First-principles data

Formula & Space group & Case & Theory & Remark & Result \\
\hline
chalcopyrite CuAlS2 & - & Au-on-Al substitution, site fraction 1/8 & r²SCAN & doubtful: the moment doesn't fit the electron count, so bands are partly filled on this k-mesh & total magnetization of the cell 0.593 Bohr magnetons; largest atomic spin magnetic moment 0.050 Bohr magnetons \\
rhombohedral CaMnF6 & R-3 & Cu-on-Ca substitution, site fraction 1/4 & r²SCAN & doubtful & total magnetization of the cell 13 Bohr magnetons \\
Na2TiF6 & P-31m & neutral Li interstitial, 27-atom cell & LDA & - & total magnetization of the cell 1 Bohr magnetons; largest atomic spin magnetic moment 0.279 Bohr magnetons \\
trigonal CsMgTlCl6 & P312 & S-on-Cl substitution, site fraction 1/18 & r²SCAN & - & total magnetization of the cell 1 Bohr magnetons; largest atomic spin magnetic moment 0.731 Bohr magnetons \\
tetragonal CuPN2 & I-42d & Mo-on-P substitution, 25% Mo doping & r²SCAN & - & total magnetization of the cell 1 Bohr magnetons \\
cubic TiPdPb & F-43m & Al-on-Pb substitution, site fraction 1/8 & OFR2 & doubtful & total magnetization of the cell 0.406 Bohr magnetons; largest atomic spin magnetic moment 0.069 Bohr magnetons \\
tetragonal Li2MgCdBi2 & P-4m2 & Ag-on-Mg substitution, site fraction 1/4 & GGA-PBEsol & doubtful & total magnetization of the cell 0.001 Bohr magnetons; largest atomic spin magnetic moment 0.000 Bohr magnetons \\
monoclinic Pb2Cd2SnSe5 & C2/m & neutral Sn-on-Se antisite defect (next to 6 Pb), 30-atom simulation cell & LDA & doubtful: the moment doesn't fit the electron count, so bands are partly filled on this k-mesh & total magnetization of the cell 0.668 Bohr magnetons; largest atomic spin magnetic moment 0.111 Bohr magnetons \\
cubic LiHfPtAl & F-43m & Cd-on-Al substitution, site fraction 1/8 & r²SCAN & doubtful & total magnetization of the cell 0.988 Bohr magnetons \\
trigonal Pu2O2S & P-3m1 & neutral S vacancy, 30-atom simulation cell & GGA-PBEsol & - & total magnetization of the cell 62 Bohr magnetons; largest atomic spin magnetic moment 4.232 Bohr magnetons \\
rhombohedral Cd5Zn3Se2Te6 & R3m & neutral Cd vacancy (site 4 of 5), 48-atom simulation cell & r²SCAN+D4 & doubtful: the moment doesn't fit the electron count, so bands are partly filled on this k-mesh & total magnetization of the cell 0.766 Bohr magnetons; largest atomic spin magnetic moment 0.102 Bohr magnetons \\
beta-SnB4O7 & - & Zn-on-B substitution (site 1 of 2), site fraction 1/16 & MS-B86bl & - & total magnetization of the cell 0.998 Bohr magnetons; largest atomic spin magnetic moment 0.421 Bohr magnetons \\
Mg2SiO4 & Cmc21 & Ga substituting for Mg (6-fold site), 1 in 12 & rVV10 & - & total magnetization of the cell 0.947 Bohr magnetons; largest atomic spin magnetic moment 0.382 Bohr magnetons \\
gamma′-Ni3Al & Pm-3m & Au-on-Al substitution, site fraction 1/8 & PBEsol+SOC & doubtful & total magnetization of the cell 6.042 Bohr magnetons \\
hexagonal GeSb4Te7 & - & W-on-Sb substitution (site 2 of 2), site fraction 1/16 & rVV10 & - & total magnetization of the cell 3 Bohr magnetons; largest atomic spin magnetic moment 1.732 Bohr magnetons \\
monoclinic Sc2O3 & - & vanadium-on-Sc substitution (site 3 of 3), site fraction 1/12 & vdW-DF-cx & - & total magnetization of the cell 2 Bohr magnetons; largest atomic spin magnetic moment 1.709 Bohr magnetons \\
monoclinic CsK3Cu2P2 & Pm & neutral Cs vacancy, 32-atom simulation cell & r²SCAN+D4 & - & total magnetization of the cell 1 Bohr magnetons; largest atomic spin magnetic moment 0.050 Bohr magnetons \\
triclinic InPS2Se2 & P1 & Cl-on-S substitution (site 1 of 2), site fraction 1/12 & r²SCAN & - & total magnetization of the cell 1 Bohr magnetons; largest atomic spin magnetic moment 0.240 Bohr magnetons \\
monoclinic In7GaP7Sb & Cm & neutral In vacancy (site 5 of 7), 32-atom simulation cell & HSE & doubtful: the moment doesn't fit the electron count, so bands are partly filled on this k-mesh & total magnetization of the cell 1.501 Bohr magnetons; largest atomic spin magnetic moment 0.380 Bohr magnetons \\
monoclinic SrMoGeO5 & C2/c & neutral O vacancy (site 1 of 3), 32-atom simulation cell & GGA-PBEsol & - & total magnetization of the cell 9.995 Bohr magnetons; largest atomic spin magnetic moment 1.529 Bohr magnetons \\
brownmillerite-type Ca2Al2O5 & - & Pd-on-Ca substitution, 25% Pd doping & r²SCAN & - & total magnetization of the cell 2 Bohr magnetons; largest atomic spin magnetic moment 1.294 Bohr magnetons \\
cubic inverse perovskite Ca3GeO & - & Si-on-O substitution, site fraction 1/8 & N12 & doubtful: the moment doesn't fit the electron count, so bands are partly filled on this k-mesh & total magnetization of the cell 0.548 Bohr magnetons; largest atomic spin magnetic moment 0.072 Bohr magnetons \\
rhombohedral RbTlS & R3m & Ra-on-Rb substitution, site fraction 1/12 & GGA-PBEsol & doubtful: the moment doesn't fit the electron count, so bands are partly filled on this k-mesh & total magnetization of the cell 0.750 Bohr magnetons; largest atomic spin magnetic moment 0.042 Bohr magnetons \\
VP2O7 & P1 & N substituting for O (site 2 of 4), 1 in 28 & LDA & - & total magnetization of the cell 3 Bohr magnetons; largest atomic spin magnetic moment 1.086 Bohr magnetons \\
tetragonal CrPd9Cu2 & P4/mmm & neutral Pd-on-Cr antisite defect, 48-atom simulation cell & GGA-PBEsol & not the ground state; doubtful & total magnetization of the cell 7.949 Bohr magnetons \\
tetragonal TiIrCoGe & I-4m2 & neutral Ti-on-Ge antisite defect, 32-atom simulation cell & vdW-DF-C09 & doubtful: the moment doesn't fit the electron count, so bands are partly filled on this k-mesh & total magnetization of the cell 0.813 Bohr magnetons; largest atomic spin magnetic moment 0.235 Bohr magnetons \\
monoclinic Ag2InGaSe2Te2 & C2 & Bi-on-Se substitution, site fraction 1/8 & Hartree-Fock & - & total magnetization of the cell 1 Bohr magnetons; largest atomic spin magnetic moment 0.387 Bohr magnetons \\
orthorhombic Zn3V2O8 & Cmce & Fe-on-vanadium substitution, site fraction 1/4 & mBEEF & - & total magnetization of the cell 3 Bohr magnetons; largest atomic spin magnetic moment 2.082 Bohr magnetons \\
Sn3S4Se2 & P3m1 & Sb substituting for Se (site 1 of 2), 1 in 14 & LDA & doubtful & total magnetization of the cell 0.001 Bohr magnetons; largest atomic spin magnetic moment 0.000 Bohr magnetons \\
TiN & - & Cr-on-Ti substitution, site fraction 1/16 & HSE & doubtful & total magnetization of the cell 3.079 Bohr magnetons \\
double perovskite Cs2NaSbCl6 & Fm-3m & neutral Cs vacancy, 30-atom simulation cell & LDA & - & total magnetization of the cell 0.988 Bohr magnetons; largest atomic spin magnetic moment 0.089 Bohr magnetons \\
monoclinic Al2S3 & C2/m & neutral Al-on-S antisite defect (site 3 of 3), 60-atom simulation cell & GGA-PBEsol & - & total magnetization of the cell 1 Bohr magnetons; largest atomic spin magnetic moment 0.146 Bohr magnetons \\